Simulation summary

Boltzmann equation in r²SCAN run on CaLa2Al2O7 [I4/mmm], temperature: 300 finished: r2SCAN BTE lattice thermal conductivity at 300 K, averaged over x, y and z = 5.24 W/(m K), r2SCAN phonon thermal conductivity κ_ph in the direction of poorest heat conduction at 300 K = 3.90 W/(m K), highest-to-lowest directional ratio of lattice thermal conductivity κ_l at 300 K obtained by solving the BTE with r2SCAN force constants = 1.50, r2SCAN BTE mode-averaged phonon linewidth normalized by frequency at 300 K = 4.68 %, coherence fraction κ_C/(κ_P + κ_C) at 300 K from r2SCAN BTE calculations = 15.10 %
Boltzmann equation in r²SCAN run on rhombohedral MgZn2O3 [R3m], temperature: 300 finished: r2SCAN BTE lattice thermal conductivity at 300 K, averaged over x, y and z = 33.36 W/(m K), r2SCAN phonon thermal conductivity κ_ph in the direction of poorest heat conduction at 300 K = 24.1 W/(m K), highest-to-lowest directional ratio of lattice thermal conductivity κ_l at 300 K obtained by solving the BTE with r2SCAN force constants = 1.58, r2SCAN BTE mode-averaged phonon linewidth normalized by frequency at 300 K = 0.85 %, coherence fraction κ_C/(κ_P + κ_C) at 300 K from r2SCAN BTE calculations = 0.52 %
Boltzmann equation in r²SCAN run on CsHg2AlTe4 [P3121], temperature: 300 finished: r2SCAN BTE lattice thermal conductivity at 300 K, averaged over x, y and z = 0.35 W/(m K), lowest principal lattice thermal conductivity at 300 K from the phonon Boltzmann equation with r2SCAN force constants = 0.18 W/(m K), highest-to-lowest directional ratio of lattice thermal conductivity κ_l at 300 K obtained by solving the BTE with r2SCAN force constants = 2.37, r2SCAN average phonon linewidth-to-frequency ratio at 300 K = 3.6 %, wave-like tunneling fraction of the lattice thermal conductivity at 300 K calculated with r2SCAN = 32 %
Boltzmann equation in r²SCAN run on cubic Sr3Hg3Sb4 [I-43d], temperature: 300 finished: r2SCAN BTE lattice thermal conductivity at 300 K, averaged over x, y and z = 0.46 W/(m K), lowest principal lattice thermal conductivity at 300 K from the phonon Boltzmann equation with r2SCAN force constants = 0.46 W/(m K), highest-to-lowest directional ratio of lattice thermal conductivity κ_l at 300 K obtained by solving the BTE with r2SCAN force constants = 1.00, r2SCAN BTE mode-averaged phonon linewidth normalized by frequency at 300 K = 4.23 %, coherence fraction κ_C/(κ_P + κ_C) at 300 K from r2SCAN BTE calculations = 26.39 %
Boltzmann equation in r²SCAN run on Cu2WO4 [P-1] finished: r2SCAN BTE lattice thermal conductivity at 300 K, averaged over x, y and z = 1.20 W/(m K), lowest principal lattice thermal conductivity at 300 K from the phonon Boltzmann equation with r2SCAN force constants = 0.72 W/(m K), highest-to-lowest directional ratio of lattice thermal conductivity κ_l at 300 K obtained by solving the BTE with r2SCAN force constants = 2.32, r2SCAN BTE mode-averaged phonon linewidth normalized by frequency at 300 K = 3.79 %, coherence fraction κ_C/(κ_P + κ_C) at 300 K from r2SCAN BTE calculations = 30.15 %
Boltzmann equation in r²SCAN+rVV10 run on cinnabar (mercury sulfide), temperature: 300 finished: r2SCAN BTE lattice thermal conductivity at 300 K, averaged over x, y and z = 1.14 W/(m K), lowest principal lattice thermal conductivity at 300 K from the phonon Boltzmann equation with r2SCAN force constants = 0.97 W/(m K), highest-to-lowest directional ratio of lattice thermal conductivity κ_l at 300 K obtained by solving the BTE with r2SCAN force constants = 1.55, r2SCAN BTE mode-averaged phonon linewidth normalized by frequency at 300 K = 3.40 %, coherence fraction κ_C/(κ_P + κ_C) at 300 K from r2SCAN BTE calculations = 9.01 %
Boltzmann equation in r²SCAN+rVV10 run on tetragonal MgBeSe2 [I-42d], temperature: 300 finished: r2SCAN BTE lattice thermal conductivity at 300 K, averaged over x, y and z = 18.59 W/(m K), κ_lat along the lowest-conductivity axis (T = 300 K, r2SCAN+rVV10) = 17 W/(m K), highest-to-lowest directional ratio of lattice thermal conductivity κ_l at 300 K obtained by solving the BTE with r2SCAN force constants = 1.14, r2SCAN BTE mode-averaged phonon linewidth normalized by frequency at 300 K = 0.59 %, coherence fraction κ_C/(κ_P + κ_C) at 300 K from r2SCAN BTE calculations = 0.80 %
Boltzmann equation in r²SCAN run on cooperite (platinum(II) sulfide), temperature: 300 finished: r2SCAN BTE lattice thermal conductivity at 300 K, averaged over x, y and z = 75.14 W/(m K), lowest principal lattice thermal conductivity at 300 K from the phonon Boltzmann equation with r2SCAN force constants = 73.67 W/(m K), highest-to-lowest directional ratio of lattice thermal conductivity κ_l at 300 K obtained by solving the BTE with r2SCAN force constants = 1.03, r2SCAN average phonon linewidth-to-frequency ratio at 300 K = 0.2 %, coherence fraction κ_C/(κ_P + κ_C) at 300 K from r2SCAN BTE calculations = 0.09 %
Boltzmann equation in r²SCAN run on β-TaON [P21/c], temperature: 300 finished: r2SCAN BTE lattice thermal conductivity at 300 K, averaged over x, y and z = 24.42 W/(m K), lowest principal lattice thermal conductivity at 300 K from the phonon Boltzmann equation with r2SCAN force constants = 23.14 W/(m K), highest-to-lowest directional ratio of lattice thermal conductivity κ_l at 300 K obtained by solving the BTE with r2SCAN force constants = 1.09, r2SCAN BTE mode-averaged phonon linewidth normalized by frequency at 300 K = 0.87 %, coherence fraction κ_C/(κ_P + κ_C) at 300 K from r2SCAN BTE calculations = 1.27 %
Boltzmann equation in r²SCAN+rVV10 run on orthorhombic Ba2HgSe3 [Pnma], temperature: 300 finished: r2SCAN BTE lattice thermal conductivity at 300 K, averaged over x, y and z = 0.96 W/(m K), lowest principal lattice thermal conductivity at 300 K from the phonon Boltzmann equation with r2SCAN force constants = 0.76 W/(m K), highest-to-lowest directional ratio of lattice thermal conductivity κ_l at 300 K obtained by solving the BTE with r2SCAN force constants = 1.60, mean phonon Γ/ω (r2SCAN+vdW, 300 K) = 2.8 %, relative coherence contribution to the lattice thermal conductivity at 300 K (dispersion-corrected r2SCAN) = 14 %
Boltzmann equation in r²SCAN+rVV10 run on ScIn17N18 [R3m], temperature: 300, grain: 20 finished: r2SCAN BTE lattice thermal conductivity at 300 K, averaged over x, y and z = 57.72 W/(m K), lowest principal lattice thermal conductivity at 300 K from the phonon Boltzmann equation with r2SCAN force constants = 54.93 W/(m K), highest-to-lowest directional ratio of lattice thermal conductivity κ_l at 300 K obtained by solving the BTE with r2SCAN force constants = 1.15, r2SCAN BTE mode-averaged phonon linewidth normalized by frequency at 300 K = 0.23 %, r²SCAN+rVV10 κ_l,avg at T = 300 K and grain size d = 20 nm = 7.29 W/(m K)
Boltzmann equation in r²SCAN run on Hg3Zn4Se7 [P63], temperature: 300 finished: r2SCAN BTE lattice thermal conductivity at 300 K, averaged over x, y and z = 0.80 W/(m K), lowest principal lattice thermal conductivity at 300 K from the phonon Boltzmann equation with r2SCAN force constants = 0.69 W/(m K), highest-to-lowest directional ratio of lattice thermal conductivity κ_l at 300 K obtained by solving the BTE with r2SCAN force constants = 1.48, r2SCAN BTE mode-averaged phonon linewidth normalized by frequency at 300 K = 4.11 %, coherence fraction κ_C/(κ_P + κ_C) at 300 K from r2SCAN BTE calculations = 21.11 %
Boltzmann equation in r²SCAN run on In4S3 [Pnnm], temperature: 300 finished: r2SCAN BTE lattice thermal conductivity at 300 K, averaged over x, y and z = 0.69 W/(m K), r2SCAN BTE mode-averaged phonon linewidth normalized by frequency at 300 K = 4.77 %, coherence fraction κ_C/(κ_P + κ_C) at 300 K from r2SCAN BTE calculations = 21.17 %
Boltzmann equation in r²SCAN run on MgZnBr4 [I41cd], temperature: 300 finished: r2SCAN BTE lattice thermal conductivity at 300 K, averaged over x, y and z = 0.25 W/(m K), lowest principal lattice thermal conductivity at 300 K from the phonon Boltzmann equation with r2SCAN force constants = 0.22 W/(m K), highest-to-lowest directional ratio of lattice thermal conductivity κ_l at 300 K obtained by solving the BTE with r2SCAN force constants = 1.42, r2SCAN average phonon linewidth-to-frequency ratio at 300 K = 4.5 %, wave-like tunneling fraction of the lattice thermal conductivity at 300 K calculated with r2SCAN = 53 %
Boltzmann equation in r²SCAN+rVV10 run on trigonal YbBe2P2 [P-3m1], temperature: 300, grain: 50 (remark: without scattering by electrons) finished: r2SCAN BTE lattice thermal conductivity at 300 K, averaged over x, y and z = 20.94 W/(m K), lowest principal lattice thermal conductivity at 300 K from the phonon Boltzmann equation with r2SCAN force constants = 14.84 W/(m K), highest-to-lowest directional ratio of lattice thermal conductivity κ_l at 300 K obtained by solving the BTE with r2SCAN force constants = 1.62, r²SCAN+rVV10 κ_l,avg at T = 300 K and grain size d = 50 nm = 8.5 W/(m K)
Boltzmann equation in r²SCAN run on orthorhombic MnGeO4 [Cmmm], temperature: 300 (remark: without scattering by spins) finished: r2SCAN BTE lattice thermal conductivity at 300 K, averaged over x, y and z = 45.32 W/(m K), lowest principal lattice thermal conductivity at 300 K from the phonon Boltzmann equation with r2SCAN force constants = 31.10 W/(m K), highest-to-lowest directional ratio of lattice thermal conductivity κ_l at 300 K obtained by solving the BTE with r2SCAN force constants = 2.10
Boltzmann equation in r²SCAN+rVV10 run on rhombohedral Zn2Sn3Te5 [R3m], temperature: 300 finished: r2SCAN BTE lattice thermal conductivity at 300 K, averaged over x, y and z = 1.74 W/(m K), lowest principal lattice thermal conductivity at 300 K from the phonon Boltzmann equation with r2SCAN force constants = 0.90 W/(m K), highest-to-lowest directional ratio of lattice thermal conductivity κ_l at 300 K obtained by solving the BTE with r2SCAN force constants = 2.39, r2SCAN BTE mode-averaged phonon linewidth normalized by frequency at 300 K = 1.74 %, coherence fraction κ_C/(κ_P + κ_C) at 300 K from r2SCAN BTE calculations = 8.58 %
Boltzmann equation in r²SCAN run on rhombohedral KTl6In7S14 [R-3], temperature: 300 finished: r2SCAN BTE lattice thermal conductivity at 300 K, averaged over x, y and z = 0.85 W/(m K), lowest principal lattice thermal conductivity at 300 K from the phonon Boltzmann equation with r2SCAN force constants = 0.61 W/(m K), highest-to-lowest directional ratio of lattice thermal conductivity κ_l at 300 K obtained by solving the BTE with r2SCAN force constants = 1.60, r2SCAN BTE mode-averaged phonon linewidth normalized by frequency at 300 K = 7.13 %
Boltzmann equation in r²SCAN+rVV10 run on tetragonal MgAl2SnSb4 [I-4], temperature: 300 finished: r2SCAN BTE lattice thermal conductivity at 300 K, averaged over x, y and z = 14.71 W/(m K), lowest principal lattice thermal conductivity at 300 K from the phonon Boltzmann equation with r2SCAN force constants = 13.01 W/(m K), highest-to-lowest directional ratio of lattice thermal conductivity κ_l at 300 K obtained by solving the BTE with r2SCAN force constants = 1.20, r2SCAN BTE mode-averaged phonon linewidth normalized by frequency at 300 K = 0.63 %, coherence fraction κ_C/(κ_P + κ_C) at 300 K from r2SCAN BTE calculations = 0.35 %
Boltzmann equation in r²SCAN run on orthorhombic Mg2HgTe3 [Fdd2], temperature: 300 finished: r2SCAN BTE lattice thermal conductivity at 300 K, averaged over x, y and z = 1.08 W/(m K), lowest principal lattice thermal conductivity at 300 K from the phonon Boltzmann equation with r2SCAN force constants = 0.98 W/(m K), highest-to-lowest directional ratio of lattice thermal conductivity κ_l at 300 K obtained by solving the BTE with r2SCAN force constants = 1.20, r2SCAN BTE mode-averaged phonon linewidth normalized by frequency at 300 K = 2.57 %
Boltzmann equation in r²SCAN run on hexagonal radium oxide [P63/mmc], temperature: 300 finished: r2SCAN BTE lattice thermal conductivity at 300 K, averaged over x, y and z = 3.61 W/(m K), lowest principal lattice thermal conductivity at 300 K from the phonon Boltzmann equation with r2SCAN force constants = 3.39 W/(m K), highest-to-lowest directional ratio of lattice thermal conductivity κ_l at 300 K obtained by solving the BTE with r2SCAN force constants = 1.19, r2SCAN average phonon linewidth-to-frequency ratio at 300 K = 5.4 %, coherence fraction κ_C/(κ_P + κ_C) at 300 K from r2SCAN BTE calculations = 5.10 %
Boltzmann equation in r²SCAN run on Ba3Al4O9 [P-1], temperature: 300 finished: r2SCAN BTE lattice thermal conductivity at 300 K, averaged over x, y and z = 2.62 W/(m K), lowest principal lattice thermal conductivity at 300 K from the phonon Boltzmann equation with r2SCAN force constants = 2.29 W/(m K), highest-to-lowest directional ratio of lattice thermal conductivity κ_l at 300 K obtained by solving the BTE with r2SCAN force constants = 1.31, r2SCAN average phonon linewidth-to-frequency ratio at 300 K = 2.0 %, coherence fraction κ_C/(κ_P + κ_C) at 300 K from r2SCAN BTE calculations = 15.00 %
Boltzmann equation in r²SCAN+rVV10 run on 3C-silicon carbide [F-43m], temperature: 300, grain: 20 finished: r2SCAN BTE lattice thermal conductivity at 300 K, averaged over x, y and z = 501.17 W/(m K), lowest principal lattice thermal conductivity at 300 K from the phonon Boltzmann equation with r2SCAN force constants = 501.17 W/(m K), highest-to-lowest directional ratio of lattice thermal conductivity κ_l at 300 K obtained by solving the BTE with r2SCAN force constants = 1.00, r2SCAN BTE mode-averaged phonon linewidth normalized by frequency at 300 K = 0.13 %, coherence fraction κ_C/(κ_P + κ_C) at 300 K from r2SCAN BTE calculations = 0.66 %, r²SCAN+rVV10 κ_l,avg at T = 300 K and grain size d = 20 nm = 37.85 W/(m K); vs experiment: thermal conductivity = 5 W/(cm K), or 500 W/(m K) (3C, 298 K)
Boltzmann equation in r²SCAN+rVV10 run on tetragonal CuZnAuSiTe4 [I-4], temperature: 300 finished: r2SCAN BTE lattice thermal conductivity at 300 K, averaged over x, y and z = 1.04 W/(m K), lowest principal lattice thermal conductivity at 300 K from the phonon Boltzmann equation with r2SCAN force constants = 0.82 W/(m K), highest-to-lowest directional ratio of lattice thermal conductivity κ_l at 300 K obtained by solving the BTE with r2SCAN force constants = 1.40, r2SCAN BTE mode-averaged phonon linewidth normalized by frequency at 300 K = 3.76 %, coherence fraction κ_C/(κ_P + κ_C) at 300 K from r2SCAN BTE calculations = 8.37 %